{"formula": "tetragonal Li4NI", "sg": "P4/nmm", "xc": "LDA", "heat of formation [eV atom⁻¹]": -0.66}
{"formula": "hexagonal zirconium(IV) sulfide", "sg": "P63mc", "case": "under biaxial strain of +1% in the (0001) plane", "xc": "r2SCAN+rVV10", "CBM effective mass [m0]": 0.74}
{"formula": "hexagonal VPtGa", "sg": "P63/mmc", "xc": "r2SCAN+rVV10", "remark": "not the ground state; doubtful", "heat of formation [eV atom⁻¹]": -0.51}
{"formula": "orthorhombic ordered Ba0.25Sr0.5Ca0.25S", "sg": "Cmmm", "case": "under biaxial strain of -3% in the (001) plane", "xc": "WC", "calculated E_gap [eV]": 1.97}